Calculated properties

c-diindium trioxide, Ti atom occupying an In lattice site paired with a N atom occupying an O lattice site (TiIn–NO), charge state +3, C1 symmetry by HSE06 at r2SCAN's lattice => length of the defect's N-O bond 1.334 angstrom
anatase TiO2 [I41/amd], Mg on Ti's site next to N on O's site, charge 0, C1 symmetry by HSE06 at r2SCAN's lattice => length of the defect's N-O bond 1.353 angstrom
hexagonal La2O3 [P-3m1], N on O's site next to Si on La's site, charge +3, at a 4-fold site of O, C1 symmetry by HSE06 at r2SCAN's lattice => length of the defect's N-O bond 1.348 angstrom, mean separation of the defect's silicon atom from 3 neighbouring oxygen atoms 1.634 angstrom
HfZrO4 (hafnium zirconate) [Pc], N atom occupying an O lattice site paired with a La atom occupying a Hf lattice site (NO–LaHf), C1-symmetry defect of charge 0 at a 4-fold coordinated oxygen site, polar orthorhombic structure with alternating (001) layers of hafnium and zirconium by RPBE at r2SCAN's lattice => length of the defect's N-O bond 1.526 angstrom
ferroelectric orthorhombic hafnium(IV) oxide, Zr atom occupying a Hf lattice site paired with a N atom occupying an O lattice site (ZrHf–NO), charge state +1, 3-fold coordinated O site, C1 symmetry by r2SCAN meta-GGA (remark: the structure may be metastable in r2SCAN) => length of the defect's N-O bond 1.541 angstrom, total spin moment m_spin 0 Bohr magnetons
alpha-aluminum(III) oxide, N atom occupying an O lattice site paired with a Ga atom occupying an Al lattice site (NO–GaAl), charge state +2, C1 symmetry by RPBE at r2SCAN's lattice => length of the defect's N-O bond 1.498 angstrom
bixbyite scandium sesquioxide, N atom occupying an O lattice site paired with a Mg atom occupying a Sc lattice site (NO–MgSc), charge state +1, C1 symmetry by PBEsol at r2SCAN's lattice => length of the defect's N-O bond 1.393 angstrom, mean separation of the defect's magnesium atom from 4 neighbouring oxygen atoms 2.059 angstrom